{"compound": "low-cristobalite SiO₂(101) with 4.9 F per nm²", "system": "ligand transfer F* + Al(CH3)2(OCH3) → OCH3* + AlF(CH3)2, which hands OCH3 to a top Si atom (originally bonded to 3 O and 1 F), 1.63 nm² supercell", "method": "RPBE//r2SCAN+rVV10", "remark": "not checked against measurements", "E_ads before reaction (negative = bound) [eV]": 0.16, "reaction energy at infinite separation of both reactants and products [eV]": -0.26}
{"compound": "Si(111), with one OH on each top Si atom", "system": "etch step (*Si)3Si(OH) + H2O(g) → (*Si)2Si(OH)2 + *SiH (H2O breaking the Si-Si back bond), 1.15 nm² cell", "method": "rev-vdW-DF2//r2SCAN+rVV10", "remark": "not checked against measurements", "adsorption energy E_ads before reaction (negative = exothermic) [eV]": -0.81, "product energy relative to the separated reactants [eV]": -0.43}
{"compound": "(0001)-oriented β-Si₃N₄ with a mixed surface termination of F (6.0 per nm²) and NH (6.0 per nm²)", "system": "ligand transfer F* + Hacac → acac* + HF, which hands acac to a top Si atom (originally bonded to 3 N and 1 F), 1.50 nm² supercell", "method": "r2SCAN+rVV10", "remark": "not checked against measurements", "E_ads before reaction (negative = bound) [eV]": -0.56, "reaction energy at infinite separation of both reactants and products [eV]": 0.61, "E(adsorbed products) − E(separated reactants) [eV]": 0.30, "desorption energy of the product molecule [eV]": 0.31}